C1 Ge3 (#164); PET-OMAD-S (machine-learned potential); lowest optical-branch frequency at the BZ center (negative for an imaginary mode): 57.74 cm⁻¹
Cs1 Hg2 Li2 Rb1 Se4 (#35); PET-MAD-S 1.6 (machine-learned potential); lowest optical-branch frequency at the BZ center (negative for an imaginary mode): 34.89 cm⁻¹
Cs2CaH2F2 (I4/mmm), at 2 GPa; DFT (r2SCAN); lowest optical-branch frequency at the BZ center (negative for an imaginary mode): 55.66 cm⁻¹; average electronic part of the relative permittivity: 2.738; directionally averaged long-wavelength refractive index: 1.655; signed birefringence (nε − nω): -0.010
C1 Ge1 Si10 (#156), under biaxial strain of +1.5% in the (11-20) plane; MACE-MPA-0 (machine-learned potential); lowest optical-branch frequency at the BZ center (negative for an imaginary mode): 58.38 cm⁻¹
L12 Ni3Ge (#221), ε = +1.6% along [111], all other strain components zero; DFT (LDA); lowest optical-branch frequency at the BZ center (negative for an imaginary mode): 160.9 cm⁻¹
NiAs-type ScTe; DFT-PBEsol; lowest optical-branch frequency at the BZ center (negative for an imaginary mode): 119.9 cm⁻¹
Ca2 Mg1 Te3 (#164); DFT-PBEsol; lowest optical-branch frequency at the BZ center (negative for an imaginary mode): 66.59 cm⁻¹; average electronic part of the relative permittivity: 7.418; directionally averaged lattice thermal conductivity κL at 300 K: 4.000 W m⁻¹ K⁻¹; lattice thermal conductivity perpendicular to the c axis at 300 K: 3.733 W m⁻¹ K⁻¹; c-axis phonon thermal conductivity κph at T = 300 K: 4.535 W m⁻¹ K⁻¹; direction-averaged lattice contribution to the thermal conductivity at 300 K with every element isotopically pure: 4.082 W m⁻¹ K⁻¹
Cd3 Hg2 Se1 Te4 (#119); SG4; lowest optical-branch frequency at the BZ center (negative for an imaginary mode): 22.02 cm⁻¹
Al2 As1 In1 P2 (#156); DFT (LDA); lowest optical-branch frequency at the BZ center (negative for an imaginary mode): 56.15 cm⁻¹
CuAl2AsTe2 (I-4m2); DFT (LDA); lowest optical-branch frequency at the BZ center (negative for an imaginary mode): 54.81 cm⁻¹
Y3InN (Pm-3m), +2.25% biaxial strain in the (001) plane; PET-OMat-S (machine-learned potential); lowest optical-branch frequency at the BZ center (negative for an imaginary mode): 99.71 cm⁻¹
CaLa3Al8 (P3m1); DFT-PBEsol; lowest optical-branch frequency at the BZ center (negative for an imaginary mode): 87.97 cm⁻¹; e-ph resistivity at 300 K (I ∥ ab): 66.95 uOhm cm; 300 K lattice-scattering resistivity along c: 65.42 uOhm cm; λe-ph: 0.448; electronic mean free path at T = 300 K: 3.851 nm
Ag1 B1 Te2 (#12); PET-MAD-S 1.6 (machine-learned potential); lowest optical-branch frequency at the BZ center (negative for an imaginary mode): 51.51 cm⁻¹
CuAl3As2Te2 (P-4m2); SevenNet-l3i5 (machine-learned potential); lowest optical-branch frequency at the BZ center (negative for an imaginary mode): 52.50 cm⁻¹
TaAg2Cu3 (P4mm), at 4 GPa; DFT-PBEsol; lowest optical-branch frequency at the BZ center (negative for an imaginary mode): 79.80 cm⁻¹
S2 Sn1 Te2 Ti1 (#156), in the unit cell of ZrSnS2Te2; HSE06+D3(BJ); lowest optical-branch frequency at the BZ center (negative for an imaginary mode): 26.81 cm⁻¹
Cr1 O2 (#160); DFT (LDA); lowest optical-branch frequency at the BZ center (negative for an imaginary mode): 498.0 cm⁻¹
LiZrCu4 (F-43m); PET-OMat-S (machine-learned potential); lowest optical-branch frequency at the BZ center (negative for an imaginary mode): 104.4 cm⁻¹
Br6 K1 Pb2 Tl1 (#146); SOGGA; lowest optical-branch frequency at the BZ center (negative for an imaginary mode): 31.21 cm⁻¹
Ni1 Rh1 V1 W1 (#47); HSE12; lowest optical-branch frequency at the BZ center (negative for an imaginary mode): 142.6 cm⁻¹
Ag2 Ru1 W1 (#119); DFT-PBEsol; lowest optical-branch frequency at the BZ center (negative for an imaginary mode): 95.68 cm⁻¹
Li1 Se2 Y1 (#141); DFT (r2SCAN); lowest optical-branch frequency at the BZ center (negative for an imaginary mode): 79.20 cm⁻¹
Al1 Mo1 Si1 (#43); PET-OMAD-S (machine-learned potential); lowest optical-branch frequency at the BZ center (negative for an imaginary mode): 157.5 cm⁻¹
Co1 Ga1 Ni2 (#123), in the unit cell of PtNi2Ga; DFT-PBEsol; lowest optical-branch frequency at the BZ center (negative for an imaginary mode): 122.2 cm⁻¹
L21-TiNi2Al; DFT-PBEsol; lowest optical-branch frequency at the BZ center (negative for an imaginary mode): 116.1 cm⁻¹
1T-Gd2CCl2 (#164); rVV10; lowest optical-branch frequency at the BZ center (negative for an imaginary mode): 79.65 cm⁻¹
Ga2SiTe (I-42d), -2% uniaxial strain along [001]; DFT-PBEsol; lowest optical-branch frequency at the BZ center (negative for an imaginary mode): 56.01 cm⁻¹
Cu1 Ir1 Sc2 (#225), under biaxial strain of +1.6% in the (110) plane; hybrid DFT (HSE06); lowest optical-branch frequency at the BZ center (negative for an imaginary mode): 94.80 cm⁻¹
Pt2 Sn1 Sr1 Zn1 (#119); PET-MAD-S 1.6 (machine-learned potential); lowest optical-branch frequency at the BZ center (negative for an imaginary mode): 81.92 cm⁻¹
Lu1 S4 Ta1 (#15); DFT-PBEsol; lowest optical-branch frequency at the BZ center (negative for an imaginary mode): 69.69 cm⁻¹
Br6 Ra2 Sr1 (#189); PET-MAD-S 1.6 (machine-learned potential); lowest optical-branch frequency at the BZ center (negative for an imaginary mode): 35.05 cm⁻¹
Ca2 Li3 (#164); WC; lowest optical-branch frequency at the BZ center (negative for an imaginary mode): 93.88 cm⁻¹